Simulation summary

When an ordered monolayer of the carboxylic acid C12H24O3 (R-COOH → RCOO* + ½ H2, R = 11-hydroxyundecyl) on clean Pt(111) single-crystal surface (molecules packed at 4.28 per nm², 2 to a cell) is calculated with rev-vdW-DF2 (remark: not checked against measurements), the monolayer formation energy per molecule from the uncoated substrate and the vapor (negative values favorable) is -1.19 eV, the reaction energy per unit area relative to the uncoated surface and gas-phase molecules (negative = favorable) is -5.1 eV/nm² and the substrate workfunction (WF) before SAM deposition is 5.98 eV.
When an ordered monolayer of the thiol C8H18S (R-SH → RS* + ½ H2, R = octyl) on bare Al(111) (4.84 molecules per nm², 1 per cell) is calculated with r²SCAN+rVV10 on rev-vdW-DF2 geometries (remark: not checked against measurements; a thicker slab binds a little more weakly), the monolayer formation energy per molecule from the uncoated substrate and the vapor (negative values favorable) is -1.67 eV.
When an ordered monolayer of the phosphonic acid C7H9O3P (R-PO(OH)2 → RPO3H* + ½ H2, R = benzyl) on clean Ir(111) single-crystal surface (molecules packed at 5.24 per nm², 2 to a cell) is calculated with rev-vdW-DF2 (remark: not checked against measurements; a thicker slab probably binds a little more strongly), the monolayer formation energy per molecule from the uncoated substrate and the vapor (negative values favorable) is -1.32 eV and the reaction energy per unit area relative to the uncoated surface and gas-phase molecules (negative = favorable) is -6.9 eV/nm².
We ran r²SCAN+rVV10 on rev-vdW-DF2 geometries on an ordered monolayer of the carboxylic acid C12H24O2 (R-COOH → RCOO* + ½ H2, R = undecyl) on unmodified NiAl (110) surface (molecules packed at 3.46 per nm², 2 to a cell) (remark: not checked against measurements) and found that its monolayer formation energy per molecule from the uncoated substrate and the vapor (negative values favorable) is -2.29 eV and its substrate workfunction (WF) before SAM deposition is 4.86 eV.
We ran rev-vdW-DF2 on an ordered monolayer of the alkyne C14H26 (R-C≡CH → RCC* + ½ H2, R = dodecyl) on clean Ni(111) single-crystal surface (molecules packed at 3.85 per nm², 1 to a cell) (remark: not checked against measurements) and found that its monolayer formation energy per molecule from the uncoated substrate and the vapor (negative values favorable) is -2.82 eV, its reaction energy per unit area relative to the uncoated surface and gas-phase molecules (negative = favorable) is -10.9 eV/nm² and its substrate workfunction (WF) before SAM deposition is 5.37 eV.
We ran r²SCAN+rVV10 on rev-vdW-DF2 geometries on an ordered monolayer of the phosphonic acid C11H23O3P (R-PO(OH)2 → RPO3H* + H*, R = undec-10-enyl, H* on a surface anion) on bare AlN(10-10) (4.32 molecules per nm², 2 per cell) (remark: not checked against measurements; protons moved, so the layer isn't quite the equation's product; the molecules pull a cation off the surface, and may etch it) and found that its monolayer formation energy per molecule from the uncoated substrate and the vapor (negative values favorable) is -6.79 eV.
We ran optB88-vdW on rev-vdW-DF2 geometries on an ordered monolayer of the thiol C11H24S (R-SH → RS* + H*, R = undecyl, H* on a surface anion) on uncoated rutile-phase TiO2(110) (molecules packed at 2.61 per nm², 1 to a cell) (remark: not checked against measurements; sensitive to the slab's thickness) and found that its monolayer formation energy per molecule from the uncoated substrate and the vapor (negative values favorable) is -2.11 eV.
When an ordered monolayer of the alcohol C12H26O (R-OH → RO* + H*, R = dodecyl, H* on a surface anion) on bare m-ZrO2(001) surface (molecules packed at 2.48 per nm², 2 to a cell) is calculated with rev-vdW-DF2 (remark: not checked against measurements; the surface may rebuild to a lower form; includes a rearrangement of the surface), the monolayer formation energy per molecule from the uncoated substrate and the vapor (negative values favorable) is -2.84 eV and the reaction energy per unit area relative to the uncoated surface and gas-phase molecules (negative = favorable) is -7.1 eV/nm².
When an ordered monolayer of the thiol C7H8S (R-SH → RS* + ½ H2, R = benzyl) on bare Mo(110) (3.58 molecules per nm², 1 per cell) is calculated with rev-vdW-DF2 (remark: not checked against measurements), the monolayer formation energy per molecule from the uncoated substrate and the vapor (negative values favorable) is -2.95 eV, the reaction energy per unit area relative to the uncoated surface and gas-phase molecules (negative = favorable) is -10.6 eV/nm² and the substrate workfunction (WF) before SAM deposition is 4.84 eV.
We ran rev-vdW-DF2 on an ordered monolayer of the silanetriol C12H28O3Si (O-H* + R-Si(OH)3 → O-Si(OH)2R* + H2O, R = dodecyl) on hydroxylated rutile SnO2(110), with 4.7 terminal OH and 4.7 bridging OH per nm² (molecules packed at 3.11 per nm², 2 to a cell) (remark: not checked against measurements; sensitive to the slab's thickness; the silanes aren't cross-linked) and found that its monolayer formation energy per molecule from the uncoated substrate and the vapor (negative values favorable) is -1.40 eV and its reaction energy per unit area relative to the uncoated surface and gas-phase molecules (negative = favorable) is -4.4 eV/nm².
When an ordered monolayer of the alcohol C18H38O (R-OH → RO* + ½ H2, R = octadecyl) on clean Cu(100) single-crystal surface (molecules packed at 4.51 per nm², 2 to a cell) is calculated with r²SCAN+rVV10 on rev-vdW-DF2 geometries (remark: not checked against measurements), the monolayer formation energy per molecule from the uncoated substrate and the vapor (negative values favorable) is -2.09 eV and the substrate workfunction (WF) before SAM deposition is 4.65 eV.
We ran optB88-vdW on rev-vdW-DF2 geometries on an ordered monolayer of the carboxylic acid C11H5F17O2 (R-COOH → RCOO* + H*, R = 1H,1H,2H,2H-perfluorodecyl, H* on a surface anion) on bare tetragonal SrTiO3(001), SrO-ended (molecules packed at 2.2 per nm², 2 to a cell) (remark: not checked against measurements) and found that its monolayer formation energy per molecule from the uncoated substrate and the vapor (negative values favorable) is -3.54 eV.
When an ordered monolayer of the sulfonic acid C10H5F17O3S (R-SO3H → RSO3* + ½ H2, R = 1H,1H,2H,2H-perfluorodecyl) on clean Au(111) single-crystal surface (molecules packed at 2.29 per nm², 1 to a cell) is calculated with optB88-vdW on rev-vdW-DF2 geometries (remark: not checked against measurements; without the herringbone reconstruction), the monolayer formation energy per molecule from the uncoated substrate and the vapor (negative values favorable) is -1.10 eV.
When an ordered monolayer of the carboxylic acid C13H26O2 (R-COOH → RCOO* + ½ H2, R = dodecyl) on bare RuAl(110) (3.99 molecules per nm², 1 per cell) is calculated with r²SCAN+rVV10 on rev-vdW-DF2 geometries (remark: not checked against measurements; r2SCAN+rVV10's magnetism here may be an artefact), the monolayer formation energy per molecule from the uncoated substrate and the vapor (negative values favorable) is -2.30 eV and the substrate workfunction (WF) before SAM deposition is 4.80 eV.
We ran optB88-vdW on rev-vdW-DF2 geometries on an ordered monolayer of the sulfonic acid C10H5F17O3S (R-SO3H → RSO3* + H*, R = 1H,1H,2H,2H-perfluorodecyl, H* on a surface anion) on uncoated rutile-phase GeO2(110) (molecules packed at 2.8 per nm², 1 to a cell) (remark: not checked against measurements; sensitive to the slab's thickness) and found that its monolayer formation energy per molecule from the uncoated substrate and the vapor (negative values favorable) is -3.57 eV.
We ran BEEF-vdW on rev-vdW-DF2 geometries on an ordered monolayer of the sulfonic acid C12H26O3S (R-SO3H → RSO3* + H*, R = dodecyl, H* on a surface anion) on bare RuO2(110) (3.4 molecules per nm², 2 per cell) (remark: not checked against measurements; r2SCAN+rVV10's magnetism here may be an artefact; without spin, though the layer may be magnetic) and found that its monolayer formation energy per molecule from the uncoated substrate and the vapor (negative values favorable) is -2.77 eV.